## elementary step CCCCC* → CCCC* + C* on Al3Sc(111) with mixed Al/Sc termination
optB88-vdW//rev-vdW-DF2 results
remark: the same calculation in rev-vdW-DF2 missed its lab check
reaction barrier measured from the adsorbed reactant: 1.37 eV

## α-quartz silica, Fe interstitial defect (Fe_i), total magnetic moment 3 μB for q = +1 and 4 μB for q = 0, metastable configuration at q = 0
DD-r²SCAN results
remark: such values missed their lab check
vertical defect-to-conduction-band transition energy, initial charge 0: 4.85 eV
vertical transition energy for radiative hole capture, initial charge state 0: 5.73 eV